| crystal | space group | functional | heat of formation [eV per atom] |
|---|---|---|---|
| Fe2BrF5 | P4/mmm | r²SCAN | -2.26 |